rhodium (100) deposited on strontium pyroniobate (010) by r2SCAN+rVV10 (remark: this method failed a lab check: work of separation) => work of separation (WoS) 0.94 J/m^2
thallium bismuth sulfide (01-12) deposited on hexagonal zinc sulfide (10-10) [4H polytype] by r2SCAN+rVV10 => work of separation (WoS) 0.59 J/m^2, minimum interfacial distance 2.29 Å, interfacial dipole energy -0.46 eV
I-42d CdSnAs2(110) on P-4m2 AlInAs2(100) [zincblende (110)] by r2SCAN+rVV10 => interfacial separation energy per unit area 1.58 J/m^2, minimum distance across the interface 2.43 Å, dipole at the interface -0.14 eV
NaTmS2 (0001) deposited on hexagonal boron nitride (0001) by r2SCAN+rVV10 => work of separation (WoS) 0.30 J/m^2, minimum interfacial distance 2.69 Å, interfacial dipole energy -0.07 eV
Cmcm BaPd(010) on P213 FeSi(100) by r2SCAN+rVV10 (remark: this method failed a lab check: work of separation) => work of separation (WoS) 1.86 J/m^2
tetragonal yttrium disilicide (001) deposited on bismuth indate (100) by r2SCAN+rVV10 (remark: this method failed a lab check: work of separation) => work of separation (WoS) 1.52 J/m^2
titanium disilicide (010) [Cmcm] deposited on ruthenium aluminide (110) by r2SCAN+rVV10 => work of separation (WoS) 4.38 J/m^2, minimum interfacial distance 2.28 Å, contact potential difference 0.46 eV
Fm-3m HfC(100) on P42/m PdS(001) by r2SCAN+rVV10 (remark: this method failed a lab check: work of separation) => work of separation (WoS) 1.96 J/m^2
Ccce AuSn4(010) on I4/mcm BaTe2(112) by r2SCAN+rVV10 (remark: this method failed a lab check: work of separation) => work of separation (WoS) 0.58 J/m^2
lithium antimonide (111) deposited on tellurium dioxide (100) by r2SCAN+rVV10 => work of separation (WoS) 1.67 J/m^2, minimum interfacial distance 1.84 Å, interfacial dipole energy -0.21 eV
silver (111) on a germanium dioxide (100) (rutile structure) substrate by r2SCAN+rVV10 (remark: this method failed a lab check: a work of adhesion's change between two substrates) => interfacial cleavage energy 0.63 J/m^2, interfacial work of adhesion (bounded above by 2γ of the metal) 0.63 J/m^2, Young contact angle θY 119 °
ferroelectric orthorhombic hafnium oxide (100) deposited on copper zinc germanium sulfide (001) by r2SCAN+rVV10 => work of separation (WoS) 0.98 J/m^2, minimum interfacial distance 2.03 Å, interfacial dipole energy -0.21 eV